adsorbed SiCl2F2 on Si-terminated NbSi2(10-12); optB88-vdW//rev-vdW-DF2 (remark: the same calculation in rev-vdW-DF2 missed its lab check on binding energies); harmonic ΔG_ads at 200 °C, 10 Pa: 0.78 eV; harmonic ΔG_ads at 300 °C, 10 Pa: 1.02 eV; harmonic ΔG_ads at 400 °C, 10 Pa: 1.25 eV